First-principles data

When IrWO5 [P-1, No. 2] is calculated with r²SCAN+rVV10, the V/N is 11.1 Å^3/atom.

When Fe2CuAuP2 [P21/m, No. 11] is calculated with r²SCAN+rVV10, the V/N is 12.4 Å^3/atom.